DFT results

According to r2SCAN, the 10 O atoms (those within 4 Å of the defect) at an O vacancy (charge +2; the missing O was bonded to 1 Ga and 2 Zn; nearest metals Zn at 2.1 Å, Ga at 2.5 Å, Zn at 2.5 Å, Ga at 2.6 Å and Ga at 3.7 Å) in amorphous Ga-Zn mixed oxide with a molar Ga-to-Zn ratio of 1:2 (remark: not checked against measurements; a learned potential made the glass; without the cell's charged background, about 0.2 eV higher per unit of positive charge) has a mean initial-state O 1s binding-energy shift (relative to the same atoms without the defect) of 0.15 eV.
According to rev-vdW-DF2//r2SCAN+rVV10, the reaction [C4H6O2]H* + RuO4 → [C4H6O2]ORuO2(OH)* at a full inhibitor layer of butanoic acid (bound by nPrCOOH + NH2* → C4H7O2* + NH3; 4.3 per nm²) on amorphous Si3N4 with 4.3×10¹⁴ cm⁻² NH2 and 4.3×10¹⁴ cm⁻² NH (1.16 nm² supercell) (remark: not checked against measurements; its edge-sharing tetrahedra may be unusually reactive; one patch of a glass that a learned potential made; the slab has a lower form) has a transition-state energy (relative to the separated reactants) of 0.70 eV, an activation barrier (from the adsorbed state) of 1.15 eV and a reaction energy (from the separated reactants to the adsorbed products) of -0.98 eV.
According to PBEsol ΔSCF on r2SCAN+rVV10 geometries, an O atom (in OH; bonded to H, and to Al of the surface; accepting an H bond from O) of reacted H2O (split into OH (on Al) and H (on O)) on bare a-Al2O3 (adsorption density 0.90 nm⁻²) (remark: one small patch, and a learned potential made the glass; other products may be lower) has a core-level O 1s binding energy (from the vacuum level of the adsorbate-free surface, calibrated to one measured line) of 537.93 eV and a core-level O 1s binding-energy shift (relative to the substrate's own line) of 1.04 eV.
According to detailed balance with unit sticking on r2SCAN+rVV10//rev-vdW-DF2, CH3CH2CH2CH3(ads) on the mixed Si–Ti termination of C54-TiSi2(131) (unit cell edges a < b < c) (remark: the same calculation in rev-vdW-DF2 missed its lab check on binding energies) has a log10 of the desorption rate constant in s⁻¹ (200 °C) of 8.3, a log10 of the desorption rate constant in s⁻¹ (300 °C) of 9.7 and a log10 of the desorption rate constant in s⁻¹ (400 °C) of 10.7.
According to ωB97M-V//PBE0-D3(BJ), the gas-phase reaction WF5 + SiH4 → WHF4 + SiH3F (remark: not checked against measurements) has a reaction enthalpy at 298 K of -28.7 kJ/mol, a Gibbs energy of reaction at 298 K and 1 bar of -31 kJ/mol, a Gibbs energy of reaction at 500 K and 1 bar of -34 kJ/mol and a Gibbs energy of reaction at 700 K and 1 bar of -37 kJ/mol.
At the r2SCAN level, a solute Mn atom at the [1-10] symmetric tilt CSL boundary Σ19(331) in FCC Cu (solute replacing Cu at 2.3 Å from the GB plane, coverage of 1 atom per 1.11 nm²) (remark: this method missed its lab check) shows a segregation energy from a substitutional site in bulk Cu (negative if bound) of -0.22 eV.
At the optB88-vdW//r2SCAN+rVV10 level, the reaction Si-H* + HfCl4 → Si-Cl* + HfHCl3 at a full inhibitor layer of butylphosphonic acid (bound by BuPO3H2 + H* → PC4H10O3* + H2; 5.1 per nm²), less one molecule per cell, on H-capped silicon (100)-(2×1) surface, one H on each atom of the dimers (1.18 nm² supercell) (remark: not checked against measurements) shows a transition-state energy (relative to the separated reactants) of 0.82 eV, an activation barrier (from the adsorbed state) of 1.98 eV, a shift of the transition-state energy by the inhibitor (inhibited less uninhibited surface, each at its best site) of 0.23 eV, a reaction energy (from the separated reactants to the adsorbed products) of 0.36 eV and a reaction energy (from the separated reactants to the separated products) of 1.19 eV.
At the transition-state theory on RPBE//r2SCAN+rVV10 level, the reaction H* + H* → H2(g) (recombinative desorption) at neighbouring atoms of two dimers in one row (Si-H and Si-H) on otherwise clean Si(001)-2×1, with one Sn atom as the first atom's partner in its dimer (2.36 nm² cell) (remark: r2SCAN+rVV10 missed its lab check on barriers) shows a log10 of the rate constant of crossing the barrier in s⁻¹ (400 °C) of -0.3, a log10 of the rate constant of crossing the barrier in s⁻¹ (600 °C) of 2.8, a log10 of the rate constant of crossing the barrier in s⁻¹ (800 °C) of 4.8 and a log10 of the rate constant of crossing the barrier in s⁻¹ (1000 °C) of 6.2.
At the r2SCAN level, boron on the arsenic site in GaAs (charge-state-specific ground-state geometry) shows an isotropic principal value of the elastic dipole (positive if it expands the crystal) (charge -2, Fermi level at the valence band top) of -8.1 eV.
According to r2SCAN+rVV10, a freestanding (101)-oriented ZrO2 thin film 8 cation layers thick, cut from the ferroelectric orthorhombic Pca2_1 phase (polar c axis, coverage of 3 NH3 per 37 Å² on each face) (remark: not checked against measurements; it may have no barrier to the lower form; only metastable) has an effective coordination number in cation layer 1 (counted from the polarization's positive face) of 6.4, an effective coordination number in cation layer 2 (counted from the polarization's positive face) of 5.9, an effective coordination number in cation layer 3 (counted from the polarization's positive face) of 6.4, an effective coordination number in cation layer 4 (counted from the polarization's positive face) of 6.2, an effective coordination number in cation layer 5 (counted from the polarization's positive face) of 6.4 and an effective coordination number in cation layer 6 (counted from the polarization's positive face) of 6.5.
At the ωB97M-V//ωB97X-D3(BJ) level, the gas-phase ligand exchange RuF5 + Si2H6 → RuHF4 + SiH3SiH2F (remark: not checked against measurements) shows a reaction enthalpy at 298 K of -211.0 kJ/mol, a Gibbs energy of reaction at 100 °C and 1 bar of -217.8 kJ/mol, a Gibbs energy of reaction at 200 °C and 1 bar of -219.3 kJ/mol, a Gibbs energy of reaction at 300 °C and 1 bar of -220.7 kJ/mol and a Gibbs energy of reaction at 400 °C and 1 bar of -222.1 kJ/mol.
According to transition-state theory on optB88-vdW//r2SCAN+rVV10, MoO2Cl2 adsorbed on a full inhibitor layer of bis(dimethylamino)dimethylsilane (bound by SiMe2(NMe2)2 + H* → SiC4H12N* + C2H7N; 2.1 per nm²), less one molecule per cell, on a-SiO2 (4.1 OH/nm²) (1.45 nm² supercell) (remark: not checked against measurements; a better pose may have been missed; one patch of a glass that a learned potential made; the reference layer relaxed to a lower form; the slab has a lower form; with estimated vibrations) has a Arrhenius activation energy of molecular desorption (400 °C) of 0.70 eV, a log10 of the rate constant of molecular desorption in s⁻¹ (250 °C) of 11.2 and a log10 of the rate constant of molecular desorption in s⁻¹ (400 °C) of 12.7.